Calculated properties

R-3c α-Ga₂O₃ with 1.04% F_O (F concentration 6.5×10²⁰ cm⁻³), periodic charge-neutral doping, pristine r2SCAN lattice constants, SOC not included; LAK on r2SCAN geometries (remark: the same calculation in HSE06 missed its lab check); height of the Fermi level above the valence band top: 4.657 eV; optical m* for n-type carriers: 0.376 mₑ; bare plasma energy: 1.54 eV
Ge vacancy with added 2 H near the interface of pseudomorphic Si0.5Ge0.5 on Si(001), 3.5 Å from interface 1 on the Si₀.₅Ge₀.₅ side; DFT-HSE06 (remark: one site in one model; a nearby site is lower; a lower state of another sort isn't counted; not checked against measurements); binding energy (positive if bound) relative to 2 separate atoms of interstitial H 8.1 Å into the Si0.5Ge0.5 (Fermi level at the VBM of Si0.5Ge0.5): 3.98 eV
HfO₂ on Si(001) with an interfacial SiO₂ layer, O atom (bonded to 2 Si at 1.61 to 1.68 Å with an angle of 137°; 1.6 Å from the defect's centre; 0.2 Å into the Si from the Si/SiO2 interface at the channel's upper face) at a Si dangling bond (backed by two Si and one O) (charge +1; 1.0 Å into the Si from the Si/SiO2 interface at the channel's upper face) in a stack; DFT-HSE06 (remark: one small model of the interface); ground-state intrinsic atomic orbital charge q_IAO of O: -0.86 e
zinc-blende GaAs (F-43m), Te migration by the vacancy mechanism, path: the lowest for long-range travel, on As's site, paired with a vacancy of As, charge -2; DFT-r2SCAN (remark: a rival form or path lies close; this method missed its lab check); migration volume (positive if pressure raises the barrier): -8.9 Å³; lowest slope of migration energy vs. tensile biaxial strain in the (001) plane among hop orientations: -52 meV/%; rate of change of the diffusion barrier with equibiaxial tensile strain in the (001) plane, highest value over orientations: 132 meV/%; min. dE_m/dε over orientations (uniaxial stress ∥ [110], tensile ε > 0): -107 meV/%; largest (most positive) strain coefficient of the migration energy among orientations, under uniaxial tension along [110]: 153 meV/%
reduced-density amorphous InGaZnO₄ (ρ = 5.24 g cm⁻³), O atom (neighbours Ga at 1.86 Å (which has 4 O), Ga at 2.02 Å (5 O), In at 2.24 Å (6 O), In at 2.37 Å (5 O); 3.37 Å from the defect) at an O vacancy (charge 0; the missing O was bonded to 2 Ga and 1 Zn; nearest metals Zn at 1.5 Å, Ga at 1.5 Å, Ga at 2.6 Å, In at 3.3 Å and In at 3.8 Å); r2SCAN with a full core hole (remark: such values missed their lab check; a learned potential made the glass; includes a lasting rearrangement of the glass); O K-edge XANES onset shift (same atom, with defect minus without): -0.34 eV; centre-of-gravity shift of the O K-edge absorption spectrum with respect to the same atom in the defect-free cell: 0.34 eV
amorphous In-Ga-Zn oxide (In:Ga:Zn = 3:1:2), O atom (bonded to 3 In and 1 Ga; 2.98 Å from the defect) at interstitial H (charge -1; as a hydroxyl; nearest metals Ga at 2.3 Å, Zn at 2.6 Å, In at 2.7 Å, Ga at 2.8 Å and In at 2.8 Å); DFT-r2SCAN (remark: such values missed their lab check; a learned potential made the glass; it may ionize in a larger cell; metals trap two of the electrons, and in HSE06 such forms are almost never as stable as charge +1); nuclear quadrupole coupling constant C_Q of ¹⁷O: 3.64 MHz; asymmetry parameter of the nuclear quadrupole interaction: 0.16
a 3-atom Pd cluster on 4H-SiC(0001), with one H on each top Si atom, lowest form found, including any reaction with the surface; r2SCAN+rVV10 (remark: this method missed its lab check; it reacts with the surface, and a lower structure may well be missing; this method wrongly makes the bulk metal magnetic); E/atom above the bulk metal: 1.07 eV
a-In-Ga-O (cation ratio In:Ga = 1:1), Ga atom (with a share of the trapped electrons; neighbours O at 1.89, 1.91, 2.06 and 2.08 Å; nearest metal In at 2.75 Å; 1.75 Å from the defect) at an O vacancy (charge 0; the missing O was bonded to 1 In and 2 Ga; nearest metals In at 1.5 Å, Ga at 1.8 Å, Ga at 2.5 Å, Ga at 3.0 Å and Ga at 3.6 Å); DFT-r2SCAN (remark: such values missed their lab check; a learned potential made the glass; the sign means little, as η is near 1); nuclear quadrupole coupling constant C_Q of ⁷¹Ga: 20.3 MHz; asymmetry parameter of the nuclear quadrupole interaction: 1
RuSi (#221), I in an interstitial position (Iᵢ), energetically most favorable site, I dislodges Si and takes its place, 8 Ru and 7 Si around I, host Si moved off regular sites, for HI decomposing to dissolved I and free H₂; RPBE on rescaled r2SCAN geometries (remark: not checked against measurements; the small cell strains the interstitial, raising its energy); heat of solution without zero-point correction: 11.60 eV; solution energy with zero-point vibrational energy (ZPVE) evaluated at the r2SCAN level: 11.63 eV
amorphous In-Ga oxide (In:Ga = 2:1), In atom (bonded to 5 O; 2.69 Å from the defect) at an O vacancy holding two H (charge +2; as one H on metal and a hydroxyl; the missing O was bonded to 4 In; nearest metals In at 2.1 Å, In at 2.2 Å, In at 2.5 Å, In at 2.6 Å and Ga at 3.6 Å); HSE06 on r2SCAN geometries (remark: such values missed their lab check, which had only other elements; a learned potential made the glass); ¹¹⁵In quadrupole coupling C_Q (eQV_zz/h): -175 MHz
a-In–Ga–Zn–O with cation ratio In:Ga:Zn = 1:3:2, Ga atom (bonded to 4 O; 3.64 Å from the defect) at interstitial H (charge -1; as a hydroxyl; nearest metals Ga at 2.5 Å, Zn at 2.5 Å, Zn at 2.6 Å, Ga at 2.7 Å and In at 2.9 Å); HSE06 on r2SCAN geometries (remark: such values missed their lab check; a learned potential made the glass; metals trap two of the electrons, and in HSE06 such forms are almost never as stable as charge +1; includes a lasting rearrangement of the glass; the sign means little, as η is near 1); nuclear quadrupole coupling constant C_Q of ⁷¹Ga: -20.3 MHz
amorphous In-Ga-Zn oxide (In:Ga:Zn = 2:1:3), Zn atom (bonded to 5 O; 3.72 Å from the defect) at interstitial H (charge -1; as H on metal; nearest metals Zn at 1.9 Å, In at 1.9 Å, Zn at 2.1 Å, Zn at 2.2 Å and In at 3.4 Å); DFT-r2SCAN (remark: such values missed their lab check; a learned potential made the glass; usually not the lowest form at this charge; includes a lasting rearrangement of the glass); ⁶⁷Zn quadrupole coupling C_Q (eQV_zz/h): 17.5 MHz; asymmetry parameter of the nuclear quadrupole interaction: 0.28
rhombohedral LaAlO3 (R-3c), interstitial Pd; r2SCAN with HSE06 band edges (remark: a lower state may be missing; less sure for a partly filled d or f shell; r2SCAN misplaces the host's 4f levels; the host's gap may be too narrow); E(2+/1+) - E_VBM: 2.81 eV; E_CBM - E(2+/1+): 2.51 eV; E(1+/0) - E_VBM: 3.54 eV; E_CBM - E(1+/0): 1.78 eV
amorphous SiO2 with 4.1 OH per nm², band of the torsion of OH bonded to Si (one mode per cell) at the reacting site after the step O-H* + O-Hf(OH)3* → (O)2Hf(OH)2* + H2O (earlier: HfCl4 binds at O-H and loses Cl as HCl, then H2O replaces the grafted group's Cl with OH, releasing HCl (three times)), 1.5 nm² cell; rev-vdW-DF2 (remark: not checked against measurements; one small patch, and a learned potential made the glass; the product may have lower forms); IR intensity per cell with the field normal to the surface: 28 km/mol
Ce-substituted Pca2₁ Hf₀.₅Zr₀.₅O₂, 12.5% of cation sites, polar-phase (111) in-plane lattice, ε_∥ = +2%, this phase in its lowest-energy epitaxial orientation, single quasirandom Hf₁₄Zr₁₄Ce₄O₆₄ supercell; DFT (LDA) (remark: not checked against measurements); shortest pseudocubic lattice parameter: 5.096 angstrom; pseudocubic lattice parameter b_pc, with a_pc ≤ b_pc ≤ c_pc: 5.111 angstrom; longest pseudocubic axis: 5.269 angstrom
(100)-oriented Si₀.₅Ge₀.₅ in the 2×1 dimer reconstruction with one chemisorbed Cl at every dimer atom, F atom (bonded to Si of the surface; F-surface Si 1.63 Å) of reacted F2 (split into 2 × F (on Si)), 0.82 nm⁻² coverage; HSE06 ΔSCF on r2SCAN+rVV10 geometries (remark: one random arrangement of the alloy; other products may be lower); BE(F 1s) relative to E_vac of the surface prior to adsorption (single-line experimental calibration): 691.47 eV
orthorhombic (Pca2_1) HfO₂(001) ferroelectric capacitor with W(110) electrodes at zero bias, film of 10 cation planes, bcc W strained to match the film, sharp interfaces with a single domain, polarization referenced to cubic fluorite, plane 1 at the interface the polarization points away from; r2SCAN+rVV10 (remark: not checked against measurements); out-of-plane polar offset Δz(cation–anion) at cation plane 8: 0.31 angstrom; out-of-plane polar offset Δz(cation–anion) at cation plane 9: 0.31 angstrom
amorphous In-Zn oxide (In:Zn = 1:3), O atom (neighbours Zn at 1.94 Å (which has 4 O), Zn at 1.96 Å (4 O), Zn at 2.01 Å (4 O), Zn at 2.01 Å (3 O); 2.4 Å from the defect) at an O vacancy (charge 0; the missing O was bonded to 2 In and 1 Zn; nearest metals Zn at 1.2 Å, In at 1.9 Å, In at 2.1 Å, Zn at 3.2 Å and Zn at 3.4 Å); DFT-r2SCAN (remark: not checked against measurements; a learned potential made the glass; with the core hole its sign may differ); initial-state chemical shift of the O 1s binding energy from its mean in the defect-free film: 0.33 eV; initial-state O 1s core-level shift (CLS) from the same atom's binding energy in the pristine structure: 0.43 eV
a-In–Ga–Zn–O with cation ratio In:Ga:Zn = 3:2:1, In atom (bonded to 6 O; to 5 O without the defect; 2.60 Å from the defect) at interstitial H (charge +1; as a hydroxyl; nearest metals In at 2.6 Å, In at 2.7 Å, In at 2.7 Å, Ga at 2.8 Å and In at 3.0 Å); DFT-r2SCAN (remark: such values missed their lab check, which had only other elements; a learned potential made the glass); ¹¹⁵In quadrupole coupling C_Q (eQV_zz/h): -262 MHz; asymmetry parameter of the nuclear quadrupole interaction: 0.27
C-doped BAs (F-43m, 3.12% of B sites substituted, 1.1×10²¹ cm⁻³), periodic charge-neutral doping, pristine r2SCAN lattice constants, SOC not included; DFT-r2SCAN (remark: the same calculation in HSE06 missed its lab check); computed electron-induced band gap change in the pristine host (jellium model, equal carrier density): -0.010 eV; Drude effective mass of the pure host with as many conduction electrons on a homogeneous positive background: 0.372 mₑ; unscreened ω_p of the jellium-compensated pristine host at equal electron concentration: 2.06 eV
amorphous Ga-Zn oxide (Ga:Zn = 1:1), H atom (neighbours Ga at 1.65 Å (which has 2 O), Zn at 1.73 Å (3 O); nearest O at 2.62 and 2.63 Å) at an O vacancy holding one H (charge -1; as H on metal; the missing O was bonded to 2 Ga and 1 Zn; nearest metals Ga at 1.2 Å, Ga at 1.7 Å, Zn at 2.7 Å, Ga at 3.5 Å and Zn at 3.6 Å); HSE06 on r2SCAN geometries (remark: such values missed their lab check, which had only other elements; a learned potential made the glass; metals trap two of the electrons); ²H quadrupole coupling constant C_Q: 0.082 MHz; asymmetry parameter of the nuclear quadrupole interaction: 0.25
one carbon atom introduced into the amorphous TaC structure, single model, transition state limiting the easiest long-range path, neighbours C (1.46 Å), Ta (2.01 Å), Ta (2.04 Å), Ta (2.11 Å), ZPE not included; RPBE on rescaled r2SCAN geometries (remark: not checked against measurements; the glass itself settled at a site, which makes this unsure; a cell of the glass isn't fully settled; the settled glass's own saddles weren't calculated, which makes the barrier unsure; a most stable site has a host atom moved to another place, and a lower one may have been missed; the chain of hops may not join up in DFT; exchange with the host's own atoms wasn't searched, and may be easier; for H in metallic glasses such barriers are mostly above the measured ones; a learned potential made the glass); E_a for diffusion: 3.49 eV
Ge₄SeS₃ (#2), La-for-Ge substitution (La(Ge)), alloy with ordered site occupancy, 2i crystallographic site with 3 adjacent sulfur atoms, 2.44 Å away on average; DD-RSH-CAM + a hydrogenic model with r2SCAN's band mass (remark: less sure for a partly filled d or f shell; this method missed its lab check); E(1+/0) - E_VBM: 1.54 eV; E_CBM - E(1+/0): 0.03 eV
single Cu adatom at a close-packed step of Pt(100); transition-state theory on r2SCAN+rVV10 (remark: this method missed its lab check on barriers; the program warned about an electronic state); jump rate per path parallel to the step at its foot, 25 °C: 640 s⁻¹; jump rate per path parallel to the step at its foot, 100 °C: 64000 s⁻¹; jump rate per path parallel to the step at its foot, 250 °C: 1.2e+07 s⁻¹; jump rate per path parallel to the step at its foot, 400 °C: 2.2e+08 s⁻¹